{"compound": "interstitial H near the interface of amorphous HfO2 on monolayer WS2", "system": "0.4 Å into the monolayer WS2 from interface 1, bonded to 1 O at charge +1, bonded to 1 Hf at charge -1", "method": "HSE06+D3(BJ)", "remark": "one site in one model; one charge is only metastable; its depth differs with its charge; this method missed its lab check", "E(+1/-1) − Ev, 1L-WS2 [eV]": 2.30, "ε(+1/-1) below the CBM of monolayer WS2 [eV]": -0.23, "thermodynamic transition level ε(+1/-1) relative to the valence band maximum of amorphous HfO2 [eV]": 3.56, "separation between the amorphous HfO2 conduction-band edge and the +1/-1 trap level, EC − Et [eV]": 2.00}